Computed values

At the HSE06 level, AgPtB in P-3m1 (superlattice with 4/4 periodicity) shows a calculated energy gap of 0.00 eV.
At the HSE06 level, In8TeSeS2 in Pmm2 (superlattice with 2/2 periodicity) shows a calculated energy gap of 0.00 eV.
According to HSE06, a freestanding sheet of CoSe (cobalt(II) selenide) has a calculated energy gap of 0.00 eV.
According to HSE06, SrCaMo2O8 in P-1 (superlattice with 2/2 periodicity) has a calculated energy gap of 5.04 eV.